With r2SCAN+U, we obtain for FeSi3O8 (P2, no. 3) a formation energy from the elements of -2.51 eV/atom. Calculations on NiZrN2 (I41/amd, no. 141) with DFT (r2SCAN) yield a max. atomic moment of 1.42 μB, a saturation magnetic polarisation J_s of 0.00 T and an energy by which FM order is favored over the best competing order of -223.5 meV per magnetic atom. With DFT (r2SCAN), we obtain for Ta2MnFe3 (R-3m, no. 166) an average volume per atom of 13.4 Å3/atom. With r2SCAN+rVV10, we obtain for Y2Ti3Mo5O24 (P1) a net magnetic moment μ of 0.00 μB per atom. Calculations on BeFeN2 (I-42d, no. 122) with DFT (r2SCAN) yield a formation energy from the elements of -0.36 eV/atom. With DFT (r2SCAN), we obtain for InRuO4 (P21/c, no. 14) a formation energy from the elements of -1.38 eV/atom. Calculations on CSb7 (P-3m1, no. 164) with r2SCAN+rVV10 yield a net magnetic moment μ of 0.00 μB per atom. Calculations on MgZnScAlS5 (P3m1) with optB86b-vdW yield a formation energy from the elements of -1.37 eV/atom. With DFT (r2SCAN), we obtain for Ba2ZnPdO4 (C2/c, no. 15) an average volume per atom of 16.4 Å3/atom. Calculations on Sn2VO3(BO3) (P21, no. 4) with r2SCAN+rVV10 yield a density of 5.02 g/cm³, an energy relative to competing phases of 97 meV/atom and a cohesive energy of 5.65 eV/atom. Calculations on Ac4NiMn3O12 (P4/mnc) with r2SCAN+U yield an average volume per atom of 12.4 Å3/atom. With DFT (r2SCAN), we obtain for ScFe (Fd-3m, no. 227) a net magnetic moment μ of 0.82 μB per atom.